According to DFT-r2SCAN, AgTlGeF6 (P312) (-3% equibiaxial strain in (0001)) has a lattice parameter along the a axis of 5.708 angstrom, a density of 5.200 g/cc, an average nearest-neighbor distance of 1.980 angstrom, a shortest Ge–X distance (X in the first shell) of 1.805 angstrom, a maximum first-shell Ge–neighbour separation r_max of 1.805 angstrom and a relative change in the (0001) interplanar spacing of 5.432 %.
At the DFT-r2SCAN level, SnSi3 (R-3m) (+3% equibiaxial strain in (0001)) shows a lattice parameter along the a axis of 4.168 angstrom, a cell length c of 39.38 angstrom, a density of 3.413 g/cc, an average nearest-neighbor distance of 2.444 angstrom, a shortest Si–X distance (X in the first shell) of 2.350 angstrom and a maximum first-shell Si–neighbour separation r_max of 2.610 angstrom.